DFT results

1. K6NbSbSe8 in R3: PET-OMat-S (machine-learned potential) bulk modulus 14 GPa
2. MgInAl10 in C2/m: MACE-MPA-0 (machine-learned potential) bulk modulus 72 GPa
3. SrCaIr2O6 in Amm2: SevenNet-l3i5 (machine-learned potential) bulk modulus 148 GPa
4. Si4C3Sn in P3m1: PET-MAD-S 1.6 (machine-learned potential) bulk modulus 146 GPa
5. InAlGa2Sb4 in Pmm2: DFT (PBE) bulk modulus 43 GPa
6. BaSrZrSnO6 in I-4: rigid-ion Morse (force field) (remark: doubtful) bulk modulus 158 GPa
7. Ga5AlSb5P in Cm: PET-MAD-S 1.6 (machine-learned potential) bulk modulus 52 GPa
8. La6In8ICl in I4/m: MACE-MPA-0 (machine-learned potential) bulk modulus 52 GPa
9. Ca12Bi2PSb3O3 in Fmm2: SevenNet-0+D3(BJ) (machine-learned potential) bulk modulus 48 GPa
10. LuLaPt2Bi2 in R3m: SevenNet-l3i5 (machine-learned potential) bulk modulus 80 GPa
11. PdAuSn8 in C222: DFT (PBE) bulk modulus 54 GPa
12. Mg2CdZnO4 in P4mm: MACE-MPA-0 (machine-learned potential) bulk modulus 120 GPa